| Crystal | Symmetry | Method | Remark | Calculated band gap [eV] | observed |
|---|---|---|---|---|---|
| MgIn2Te4 | R-3m | G0W0 with spin-orbit coupling | - | 1.26 | - |
| K3Ta3O6(BO3)2 | P-62m | r2SCAN meta-GGA | - | 3.25 | band gap = 4.0 eV (powder, polymerisable complex gel synthesis) |
| HgO₄PdZn₂ | P2/m | r2SCAN meta-GGA | - | 1.16 | - |
| Be₂La₃N₁₁P₄ | P4bm | HSE06 hybrid DFT | - | 3.93 | - |
| Dy₂MgN₆Ta₂W | Cmcm | HSE06 hybrid DFT | 4f levels left out | 1.04 | - |
| B₂BeO₆Sn | R3̄ | HSE06 hybrid DFT | - | 5.90 | - |
| PdVB5P6O26 | P2 | HSE06 hybrid DFT | - | 1.99 | - |
| O₈SiTe₂ | P1̄ | HSE06 hybrid DFT | - | 3.63 | - |